Computed values

r2SCAN+U predicts that trigonal BiNiNpO6 (P-31c) has a number of electrons in occupied 6d states per Np atom of 1.7, a DOS-weighted average of E − E_VBM over occupied Np 6d states of -4.43 eV, a number of electrons in occupied 5f states per Np atom of 3.5, a DOS-weighted average of E − E_VBM over occupied Np 5f states of -2.73 eV, a number of electrons in occupied 2p states per O atom of 4.7 and a DOS-weighted average of E − E_VBM over occupied O 2p states of -3.10 eV.
r2SCAN+rVV10 predicts that triclinic C3H10N10O (P-1) has a number of electrons in occupied 2p states per C atom of 2.3, a DOS-weighted average of E − E_VBM over occupied C 2p states of -6.47 eV, a number of electrons in occupied 1s states per H atom of 0.5, a DOS-weighted average of E − E_VBM over occupied H 1s states of -7.38 eV, a number of electrons in occupied 2p states per O atom of 4.5 and a DOS-weighted average of E − E_VBM over occupied O 2p states of -3.59 eV.